{"compound": "Tl2SrPuS4", "space_group": "P2/m", "method": "r2SCAN+rVV10", "nearest-neighbour Pu–S distance [Å]": 2.66, "nearest-neighbour Sr–S distance [Å]": 2.94, "nearest-neighbour Tl–S distance [Å]": 3.13}
{"compound": "SrCu4In2", "space_group": "I4/mcm", "method": "DFT (r2SCAN)", "Cu NQCC (absolute value) [MHz]": 14.8, "highest NQR transition frequency for Cu [MHz]": 7.54, "Vzz(In) [×10²¹ V/m²]": 9.14, "In-site field-gradient asymmetry parameter": 0.15, "In NQCC (absolute value) [MHz]": 171, "highest NQR transition frequency for In [MHz]": 28.4}
{"compound": "Fr2Np3O8(TeO3)2", "space_group": "P-1", "method": "r2SCAN+U", "occupation n_6d per Np atom": 1.6, "centroid of the occupied Np 6d PDOS (E_VBM = 0) [eV]": -3.40, "occupation n_5f per Np atom": 3.6, "centroid of the occupied Np 5f PDOS (E_VBM = 0) [eV]": -1.50, "occupation n_5s per Te atom": 1.3, "centroid of the occupied Te 5s PDOS (E_VBM = 0) [eV]": -8.23}
{"compound": "Zr3Be2B4", "space_group": "C2/m", "method": "DFT (r2SCAN)", "ε″ (interband, 0.5 eV)": 41, "ε″ (interband, 0.75 eV)": 30, "ε″ (interband, 1 eV)": 19, "ε″ (interband, 1.25 eV)": 15, "ε″ (interband, 1.5 eV)": 13, "ε″ (interband, 2 eV)": 9.4}
{"compound": "Ca2PbSe3", "space_group": "Immm", "method": "r2SCAN+rVV10", "ΔHf [eV/atom]": -1.76}
{"compound": "RbVO2(SO4)·3H2O", "space_group": "P21", "method": "hybrid DFT (HSE06)", "calculated direct gap Eg^dir [eV]": 4.72, "calculated electronic band gap Eg with SOC included [eV]": 4.69}
{"compound": "CsNi(SCN)3", "space_group": "P21/c", "method": "DFT (r2SCAN)", "energy above the convex hull [meV atom⁻¹]": 197, "E_coh per atom [eV/atom]": 4.82, "ρ [g/cc]": 2.60}
{"compound": "Sr3Au4Al2", "space_group": "C2/m", "method": "DFT (r2SCAN)", "spectral width of the hyperbolic regime [eV]": 0.00, "⟨ε2^inter⟩ (800–2500 nm)": 38}
{"compound": "LiTlCuF6", "space_group": "P-31c", "method": "DFT (r2SCAN)", "separation of the two highest valence bands in the VBM spin channel [eV]": 0.70}
{"compound": "GaSnI2Cl", "space_group": "Cmcm", "method": "r2SCAN+rVV10", "nearest-neighbour Sn–Cl distance [Å]": 2.87, "nearest-neighbour Ga–Cl distance [Å]": 2.98, "nearest-neighbour Sn–I distance [Å]": 3.15}
{"compound": "Ba2Zn3", "space_group": "Cmcm", "method": "DFT (r2SCAN)", "electronic DOS at the Fermi energy [per eV per atom]": 0.80}
{"compound": "NbWO5", "space_group": "C2/c", "method": "r2SCAN+U", "electron DOS mass mde [m₀]": 2.4, "CB effective density of states at 300 K [cm^-3]": 9.4e+19, "E(next same-spin CB) − E(lowest CB) [eV]": 0.24, "effective mass of holes [m₀]": 5.2, "mdh* [m₀]": 13, "effective valence band density of states (300 K) [cm^-3]": 1.1e+21}
{"compound": "Ti2MnSi3", "space_group": "P6_3/mmc", "method": "DFT (r2SCAN)", "calculated energy gap [eV]": 0.00}
{"compound": "La6CoSn2S14", "space_group": "P3", "method": "DFT (r2SCAN)", "occupation n_5d per La atom": 1.7, "occupation n_4f per La atom": 0.2, "centroid of the occupied La 4f PDOS (E_VBM = 0) [eV]": -1.52, "occupation n_3d per Co atom": 7.4, "centroid of the occupied Co 3d PDOS (E_VBM = 0) [eV]": -2.33, "occupation n_5s per Sn atom": 1.1}
{"compound": "LaCuGa11", "space_group": "C2/m", "method": "DFT (r2SCAN)", "unscreened plasma energy of the conduction electrons [eV]": 5.92, "minimum unscreened plasma energy over polarizations [eV]": 5.27, "position of the lowest plasmon resonance [eV]": 13.36, "plasmonic figure of merit −ε′/ε″ at 633 nm": 1.0, "solar absorptance of an opaque sample [%]": 19, "light transmittance τv of a 10 nm layer [%]": 10}
{"compound": "RbSnSeS2", "space_group": "P-1", "method": "r2SCAN+rVV10 shifted to the HSE06 gap", "refractive index nb at 589 nm": 2.23, "RI at 589 nm (vibration direction 22° from a)": 2.53, "589 nm index of refraction with vibration direction nearly normal to (001)": 2.77}
{"compound": "Sc6Co5Ir", "space_group": "Cmmm", "method": "DFT (r2SCAN)", "ΔHf [eV/atom]": -0.45}
{"compound": "YAu4Al3", "space_group": "P4/mmm", "method": "DFT (r2SCAN)", "CIE 1976 lightness": 85, "CIE a*": 4, "b*": 7, "C*ab": 8}
{"compound": "SrZn2Al4", "space_group": "Cmmm", "method": "DFT (r2SCAN)", "unscreened plasma energy of the conduction electrons [eV]": 6.26, "minimum unscreened plasma energy over polarizations [eV]": 4.05, "position of the lowest plasmon resonance [eV]": 13.03, "plasmonic figure of merit −ε′/ε″ at 633 nm": 0.52, "solar absorptance of an opaque sample [%]": 28, "light transmittance τv of a 10 nm layer [%]": 14}
{"compound": "MgSnSb", "space_group": "Cm", "method": "r2SCAN+rVV10", "nearest-neighbour Mg–Sb distance [Å]": 2.79, "nearest-neighbour Sn–Sb distance [Å]": 2.82}
{"compound": "rubidium lanthanum tungstate (RbLaW2O8)", "space_group": "C2/m", "method": "DFT (r2SCAN)", "E(VB) − E(VB−1) [eV]": 0.04}
{"compound": "Ag5Cu3F12", "space_group": "P-62m", "method": "r2SCAN+U", "calculated band gap of the insulating spin channel [eV]": 2.21}
{"compound": "Mg16Al12Sn", "space_group": "Cm", "method": "DFT (r2SCAN)", "V/N [Å^3/atom]": 19.9}
{"compound": "Sc2CrMn3", "space_group": "P63/mmc", "method": "DFT (r2SCAN)", "Sc 3d partial density of states at the Fermi level per eV per Sc atom": 1.12, "Cr 3d partial density of states at the Fermi level per eV per Cr atom": 0.53, "Mn 3d partial density of states at the Fermi level per eV per Mn atom": 0.55}